{"formula": "stannite-type Cu2ZnSnS4", "case": "Cr_{Zn}, site fraction 1/5", "xc": "mBEEF", "remark": "doubtful: it includes the strain energy of another functional's geometry", "substitution energy [eV]": 0.58}
{"formula": "Ba2ZnBi2", "sg": "C2/c", "case": "Sb_{Zn}, site fraction 1/6", "xc": "PET-OMat-S (machine-learned potential)", "substitution energy [eV]": 1.18}
{"formula": "Ga6Al2As7Sb", "sg": "Pmm2", "case": "Se_{As} (site 3 of 4), site fraction 1/14", "xc": "PET-MAD-S 1.6 (machine-learned potential)", "substitution energy [eV]": -0.17}
{"formula": "Hf7TiC8", "sg": "C2/m", "case": "Zr_{Hf} (site 4 of 4), site fraction 1/14", "xc": "PBEsol", "substitution energy [eV]": 0.19}
{"formula": "CuBiHfS4", "sg": "Imma", "case": "Ti_{Hf}, site fraction 1/4", "xc": "PBEsol", "substitution energy [eV]": 0.80}
{"formula": "Sc2ZnAl3", "sg": "P6_3/mmc", "case": "Cu_{Zn}, site fraction 1/6", "xc": "PBEsol", "substitution energy [eV]": -0.12}
{"formula": "BaSc2S3", "sg": "P-3m1", "case": "In_{Sc}, site fraction 1/8", "xc": "LDA", "remark": "doubtful: it includes the strain energy of another functional's geometry", "substitution energy [eV]": 3.95}
{"formula": "BaNi2Ge", "sg": "P6_3/mmc", "case": "Si_{Ge}, site fraction 1/8", "xc": "r2SCAN", "substitution energy [eV]": -0.26}
{"formula": "TiIr7", "sg": "Fm-3m", "case": "Au substituting for Ir (next to 10 Ir and 2 Ti), 1 in 28", "xc": "HSE06", "substitution energy [eV]": 1.44}
{"formula": "Ti2Si3", "sg": "P6_3/mmc", "case": "W_{Ti}, site fraction 1/16", "xc": "PBEsol", "substitution energy [eV]": 1.20}
{"formula": "Sn4PtS10", "sg": "P-3m1", "case": "Sb_{S} (site 3 of 5), site fraction 1/30", "xc": "rVV10", "substitution energy [eV]": 2.00}
{"formula": "SbAsTe3", "sg": "C2/m", "case": "Pb_{Sb}, site fraction 1/6", "xc": "r²SCAN+D3(BJ)", "substitution energy [eV]": -0.20}
{"formula": "BaCa2Mg2Sn2", "sg": "R-3m", "case": "Zn_{Mg}, site fraction 1/8", "xc": "PET-OMAD-S (machine-learned potential)", "substitution energy [eV]": -0.09}
{"formula": "La6Ir2CoAu", "sg": "R3", "case": "Ag_{Ir} (next to 1 Au and 6 La), site fraction 1/6", "xc": "r²SCAN+SOC", "remark": "doubtful: it includes the strain energy of another functional's geometry", "substitution energy [eV]": 1.38}
{"formula": "MgAg2GeS4", "sg": "I-4", "case": "P_{S}, site fraction 1/16", "xc": "r²SCAN+D3(BJ)", "remark": "doubtful: it includes the strain energy of another functional's geometry", "substitution energy [eV]": 2.08}
{"formula": "Ru2Cl5Br", "sg": "Amm2", "case": "Se_{Cl} (site 1 of 3), site fraction 1/20", "xc": "r2SCAN", "remark": "doubtful: it includes the strain energy of another functional's geometry", "substitution energy [eV]": 0.92}
{"formula": "Sc3ZnO", "sg": "P6_3/m", "case": "F_{O}, site fraction 1/6", "xc": "SOGGA11", "remark": "doubtful: it includes the strain energy of another functional's geometry", "substitution energy [eV]": 1.82}
{"formula": "HfZrPtSe6", "sg": "P3m1", "case": "Sb_{Se} (site 6 of 6), site fraction 1/24", "xc": "r²SCAN+rVV10", "substitution energy [eV]": 0.81}
{"formula": "TiIrGe", "sg": "P-6m2", "case": "Sb_{Ge}, site fraction 1/12", "xc": "r²SCAN+D3(BJ)+SOC", "remark": "doubtful", "substitution energy [eV]": 0.89}
{"formula": "Pt2Al3", "sg": "P-3m1", "case": "Ru_{Pt}, site fraction 1/18", "xc": "MACE-MPA-0 (machine-learned potential)", "substitution energy [eV]": 1.04}
{"formula": "Ni3In2Se2 shandite", "case": "Al_{Ni}, site fraction 1/12", "xc": "HSE06", "substitution energy [eV]": 0.26}
{"formula": "Hf4S5Se3", "sg": "P3m1", "case": "Sc_{Hf} (site 2 of 4), site fraction 1/12", "xc": "r²SCAN+D3(BJ)", "substitution energy [eV]": 0.45}
{"formula": "hexagonal ZnS", "case": "Cr_{Zn}, site fraction 1/18", "xc": "r²SCAN+rVV10", "remark": "doubtful: it includes the strain energy of another functional's geometry", "substitution energy [eV]": 1.18}
{"formula": "ZrPdSi", "sg": "Pnma", "case": "As_{Si}, site fraction 1/8", "xc": "r2SCAN", "substitution energy [eV]": -0.12}
{"formula": "Ir5Rh", "sg": "Amm2", "case": "Pd_{Rh}, site fraction 1/6", "xc": "PET-OMat-S (machine-learned potential)", "substitution energy [eV]": 0.42}
{"formula": "Sr2Cu4GeAs3", "sg": "C222", "case": "Hf_{Sr}, site fraction 1/6", "xc": "GAM", "remark": "doubtful: it includes the strain energy of another functional's geometry", "substitution energy [eV]": 1.55}
{"formula": "β-PbO", "sg": "Pbcm", "case": "Pd_{Pb}, site fraction 1/16", "xc": "rVV10", "substitution energy [eV]": 2.54}
{"formula": "Fe11Si5", "sg": "Pm-3m", "case": "Pt substituting for Fe (next to 3 Fe and 5 Si), 1 in 22", "xc": "OFR2", "remark": "doubtful: it includes the strain energy of another functional's geometry", "substitution energy [eV]": 0.61}
{"formula": "Ir7Ga", "sg": "Fm-3m", "case": "Zn substituting for Ga, 1 in 4", "xc": "PET-MAD-S 1.6 (machine-learned potential)", "substitution energy [eV]": 0.34}
{"formula": "BaLaNi2As2", "sg": "P-3m1", "case": "Pb_{As}, site fraction 1/8", "xc": "HSE06", "remark": "doubtful: it includes the strain energy of another functional's geometry", "substitution energy [eV]": 2.20}
{"formula": "rock-salt PbTe", "sg": "Fm-3m", "case": "substitutional vanadium on the Pb site, site fraction 1/16", "xc": "r2SCAN", "substitution energy [eV]": 0.58}
{"formula": "Cr2Ta2C3", "sg": "P-1", "case": "W_{Ta}, site fraction 1/10", "xc": "PET-OMAD-S (machine-learned potential)", "substitution energy [eV]": 1.49}